Compound, Symmetry, Method, Result
TlPbYCl6, P-31c, r2SCAN+rVV10, ab-plane effective electron mass 1.6 m0; electron effective mass along c 3.9 m0
barium silver mercury oxide (BaAg2Hg2O4), P4/nbm, r2SCAN, density of states effective mass for electrons 0.33 m0; conduction band effective density of states Nc at 300 K 4.8e+18 per cm³; energy separation to the next conduction band 0.28 eV; effective mass of a hole (m*h) 1.6 m0; density of states effective mass of holes 1.7 m0; Nv at 300 K 5.6e+19 per cm³